Within DD-PBE0 on HSE06 geometries, the (Cᵢ + Sb_Si) complex in c-Si (charge +2, spin 1/2, about Cs symmetry, nucleus: Si with 4 Si at 2.33 to 2.36 Å, 3.36 Å from the atom with the most spin, mean of 2 alike) is found to have a net spin on the atom (in its Voronoi cell) of 0.034 electrons.